First-principles data

crystal & space group & theory & result \\
\hline
lithium iron(II) chloride & Cmmm & r2SCAN+U & n-type DOS effective mass 16 m_0; effective density of states at the conduction band edge at 300 K 1.6e+21 per cm³; energy of the next same-spin conduction band above the lowest conduction band 0.00 eV; effective hole mass 19 m_0; m*$_{DOS}$,h 18 m_0; N$_v$ at 300 K 1.9e+21 per cm³ \\
C$_{20}$H$_{14}$F$_4$O$_4$ & P$\bar{1}$ & r2SCAN+rVV10 shifted to the HSE06 gap & RI at 589 nm (vibration direction 26° from a) 1.51; refractive index (589 nm, 24° from c) 1.83; principal refractive index at 589 nm (52° from b) 2.14 \\
C$_{10}$H$_{13}$NO$_4$ & P$\bar{1}$ & r2SCAN+rVV10 & average volume per atom 8.3 Å³/atom \\
FeNb$_2$S$_4$ & P$\bar{3}$m1 & r2SCAN+SOC & magneto-crystalline anisotropy energy density K$_{MCA}$ 0.39 MJ/m³; MAE 0.29 meV per magnetic atom \\
Bi(TeO3)I & P21/c & r2SCAN+rVV10 & ratio of bulk to shear moduli (K/G) 1.81; v$_l$ 2.72 km/s; speed of sound (transverse waves) 1.54 km/s; v$_m$ 1.71 km/s; characteristic Debye temperature Θ 185 K; lower limit of lattice thermal conductivity 0.43 W/mK \\
C$_{28}$H$_{37}$N$_3$O$_9$ & P1 & HSE06 hybrid DFT & calculated direct band gap 3.03 eV; calculated E$_g$^SOC 3.03 eV \\
LaPdZn3 & P63/mmc & r2SCAN meta-GGA & ε$_2$^inter(3 eV) 7.3; ε$_2$^inter(5 eV) 6.9 \\
Zr2ON2 & P1 & r2SCAN meta-GGA & electron effective mass m$_e$* at 5° to [101] 0.67 m_0; electron effective mass m$_e$* at 16° to [011] 0.75 m_0; electron effective mass m$_e$* at 13° to [11$\bar{1}$] 0.84 m_0 \\
Rb2PbW3O12 & R-3m & r2SCAN meta-GGA & ⟨V$_{Bader}$⟩(Rb) 30.0 Å3; ⟨V$_{Bader}$⟩(Pb) 13.5 Å3; ⟨V$_{Bader}$⟩(W) 8.6 Å3; ⟨V$_{Bader}$⟩(O) 15.3 Å3 \\
RuBiSb & P2$_1$/c & r2SCAN shifted to the HSE06 gap+SOC & refractive index extrapolated to infinite wavelength 5.01; high-frequency dielectric constant 25.1; 589 nm refractive index 5.15; birefringence in the long-wavelength limit 1.117; Δn at 589 nm 0.834; direct absorption onset at α = 1 μm⁻¹ 0.76 eV \\
YTaPt$_2$Sn$_2$ & Pmn2$_1$ & r2SCAN meta-GGA & shear modulus of elasticity 63.2 GPa; tensile modulus 164 GPa; Poisson's ratio ν 0.30; theoretical density 11.3 g/cc; bulk modulus under hydrostatic loading 133 GPa; universal anisotropy index A^U 0.05 \\
MnNi5Pt6 & Cmmm & r2SCAN meta-GGA & 3d-projected local density of states at the Fermi level per eV per manganese atom 0.27; 3d-projected local density of states at the Fermi level per eV per nickel atom 1.24; 5d-projected local density of states at the Fermi level per eV per platinum atom 0.50 \\
Sr$_2$GeBr$_6$ & P2$_1$/c & r2SCAN+rVV10 & ⟨V$_{Bader}$⟩(Sr) 19.5 Å3; ⟨V$_{Bader}$⟩(Ge) 16.9 Å3; ⟨V$_{Bader}$⟩(Br) 36.2 Å3 \\
Mo$_4$BeB$_3$ & Pmm2 & r2SCAN meta-GGA & calculated band-gap energy 0.00 eV \\
Hf$_2$Cu$_7$ & C2/m & r2SCAN meta-GGA & mean atoms-in-molecules (AIM) charge on Hf 1.61 e; mean atoms-in-molecules (AIM) charge on Cu -0.46 e \\
Er$_3$Ru$_4$Si$_{12}$ & Cmce & r2SCAN meta-GGA & Fermi-level density of states 0.19 per eV per atom \\